Simulation summary

Al₃InP₂Sb₂ in R3m, #160 by PET-MAD-S 1.6 (machine-learned potential) -> C44 26.36 GPa, Voigt-Reuss-Hill Poisson ratio ν_VRH 0.282, Vickers hardness H_V from an empirical formula 4.602 GPa, longitudinal acoustic velocity (polycrystalline average) 5.018 km/s, aggregate shear-wave velocity V_S 2.764 km/s, Θ_D (elastic) 309.3 K
InAg₆Sr₂ in P3̄m1, #164 by PET-OMAD-S (machine-learned potential) -> C44 20.93 GPa, Voigt-Reuss-Hill Poisson ratio ν_VRH 0.386, longitudinal acoustic velocity (polycrystalline average) 3.170 km/s, aggregate shear-wave velocity V_S 1.367 km/s, Θ_D (elastic) 163.4 K
La2CoPdC in P4/mmm by PET-OMat-S (machine-learned potential) -> C44 12.41 GPa, Voigt-Reuss-Hill Poisson ratio ν_VRH 0.349
Zn₂Hg₂Cd₃S₇ in R3m, #160 by PET-OMat-S (machine-learned potential) -> C44 17.16 GPa, Voigt-Reuss-Hill Poisson ratio ν_VRH 0.341
V3Cu2 in I4/mmm by PET-OMat-S (machine-learned potential) -> C44 48.07 GPa, Voigt-Reuss-Hill Poisson ratio ν_VRH 0.344, longitudinal acoustic velocity (polycrystalline average) 5.788 km/s, aggregate shear-wave velocity V_S 2.824 km/s, Θ_D (elastic) 402.8 K
Pt2PdNi3 in P3m1 by EAM (force field) -> C44 52.93 GPa, Voigt-Reuss-Hill Poisson ratio ν_VRH 0.357, longitudinal acoustic velocity (polycrystalline average) 4.230 km/s, aggregate shear-wave velocity V_S 1.997 km/s, Θ_D (elastic) 284.1 K
CmCl3 in P63/m by GGA-PBEsol -> C44 33.06 GPa, largest local magnetic moment (spin contribution) 6.731 μB, Voigt-Reuss-Hill Poisson ratio ν_VRH 0.270, longitudinal acoustic velocity (polycrystalline average) 3.331 km/s, aggregate shear-wave velocity V_S 1.869 km/s, Θ_D (elastic) 215.1 K
ZnCaSrN₂ in I4mm, #107 by SevenNet-0 (machine-learned potential) -> C44 20.43 GPa, Voigt-Reuss-Hill Poisson ratio ν_VRH 0.290, longitudinal acoustic velocity (polycrystalline average) 5.039 km/s, aggregate shear-wave velocity V_S 2.739 km/s, Θ_D (elastic) 347.3 K
AlCu₂Ca in P6₃/mmc, #194 by PET-OMAD-S (machine-learned potential) -> C44 16.65 GPa, Voigt-Reuss-Hill Poisson ratio ν_VRH 0.259, longitudinal acoustic velocity (polycrystalline average) 4.656 km/s, aggregate shear-wave velocity V_S 2.654 km/s, Θ_D (elastic) 330.9 K
chalcopyrite CdSnP2 in I-42d by r²SCAN -> C44 43.38 GPa, Voigt-Reuss-Hill Poisson ratio ν_VRH 0.291, longitudinal acoustic velocity (polycrystalline average) 4.752 km/s, aggregate shear-wave velocity V_S 2.581 km/s, Θ_D (elastic) 291.2 K; vs lab value: Debye temperature 264 K (chalcopyrite)
Cs4MgP2 in R-3m by PET-OMAD-S+D3(BJ) (machine-learned potential) -> C44 4.48 GPa, ω_max(Γ) of the simulation cell 477.0 cm-1, Voigt-Reuss-Hill Poisson ratio ν_VRH 0.321, longitudinal acoustic velocity (polycrystalline average) 2.586 km/s, aggregate shear-wave velocity V_S 1.327 km/s, Θ_D (elastic) 128.3 K
AlZr₅ in P6̄2m, #189 by PET-OMAD-S (machine-learned potential) -> C44 43.44 GPa, ω_max(Γ) of the simulation cell 259.8 cm-1, Voigt-Reuss-Hill Poisson ratio ν_VRH 0.295, longitudinal acoustic velocity (polycrystalline average) 4.974 km/s, aggregate shear-wave velocity V_S 2.683 km/s, Θ_D (elastic) 322.0 K
AlGaAgNaO₄ in I4̄, #82 by MACE-MPA-0 (machine-learned potential) -> C44 51.42 GPa, ω_max(Γ) of the simulation cell 728.2 cm-1, Voigt-Reuss-Hill Poisson ratio ν_VRH 0.322, longitudinal acoustic velocity (polycrystalline average) 5.395 km/s, aggregate shear-wave velocity V_S 2.765 km/s, Θ_D (elastic) 387.9 K
CuRh₂W in I4/mmm, #139 by PET-OMAD-S (machine-learned potential) -> C44 124.3 GPa, Voigt-Reuss-Hill Poisson ratio ν_VRH 0.321, longitudinal acoustic velocity (polycrystalline average) 5.415 km/s, aggregate shear-wave velocity V_S 2.779 km/s, Θ_D (elastic) 389.7 K
K3Ag3As2 in R-3m by SevenNet-0+D3(BJ) (machine-learned potential) -> C44 9.36 GPa, Voigt-Reuss-Hill Poisson ratio ν_VRH 0.303, longitudinal acoustic velocity (polycrystalline average) 2.897 km/s, aggregate shear-wave velocity V_S 1.540 km/s, Θ_D (elastic) 171.3 K
CaRhNiSi2 in I-4m2 by MACE-MPA-0 (machine-learned potential) -> C44 55.07 GPa, Voigt-Reuss-Hill Poisson ratio ν_VRH 0.279, longitudinal acoustic velocity (polycrystalline average) 5.479 km/s, aggregate shear-wave velocity V_S 3.035 km/s, Θ_D (elastic) 398.0 K
Ni₃Fe₂Mn in P4/nmm, #129 by SevenNet-0 (machine-learned potential) -> C44 71.32 GPa, Voigt-Reuss-Hill Poisson ratio ν_VRH 0.324
Al₄Ru₅W in P4/mmm, #123 by MACE-MPA-0 (machine-learned potential) -> C44 126.0 GPa, Voigt-Reuss-Hill Poisson ratio ν_VRH 0.272, longitudinal acoustic velocity (polycrystalline average) 6.286 km/s, aggregate shear-wave velocity V_S 3.517 km/s, Θ_D (elastic) 484.9 K
Ca3PClBr2 in P4/mmm by HSE -> C44 19.93 GPa, Voigt-Reuss-Hill Poisson ratio ν_VRH 0.227, longitudinal acoustic velocity (polycrystalline average) 5.079 km/s, aggregate shear-wave velocity V_S 3.017 km/s, Θ_D (elastic) 326.6 K
Nb₆C₅N in P3̄1m, #162 by PET-OMat-S (machine-learned potential) -> C44 97.44 GPa, Voigt-Reuss-Hill Poisson ratio ν_VRH 0.295, longitudinal acoustic velocity (polycrystalline average) 7.749 km/s, aggregate shear-wave velocity V_S 4.178 km/s, Θ_D (elastic) 618.7 K
IrBaGe in P4/nmm, #129 by MACE-MPA-0 (machine-learned potential) -> C44 6.04 GPa, Voigt-Reuss-Hill Poisson ratio ν_VRH 0.243, longitudinal acoustic velocity (polycrystalline average) 2.547 km/s, aggregate shear-wave velocity V_S 1.485 km/s, Θ_D (elastic) 158.3 K
TlScGeCl₆ in P312, #149 by PET-OMat-S (machine-learned potential) -> C44 5.83 GPa, Voigt-Reuss-Hill Poisson ratio ν_VRH 0.347, longitudinal acoustic velocity (polycrystalline average) 2.739 km/s, aggregate shear-wave velocity V_S 1.325 km/s, Θ_D (elastic) 140.5 K
BiTaNa₂O₆ in R3, #146 by MACE-MPA-0 (machine-learned potential) -> C44 38.62 GPa, Voigt-Reuss-Hill Poisson ratio ν_VRH 0.296
PdRb₂H₄ in I4/mmm, #139 by PET-OMAD-S (machine-learned potential) -> C44 6.43 GPa, Voigt-Reuss-Hill Poisson ratio ν_VRH 0.261, longitudinal acoustic velocity (polycrystalline average) 2.718 km/s, aggregate shear-wave velocity V_S 1.545 km/s, Θ_D (elastic) 186.8 K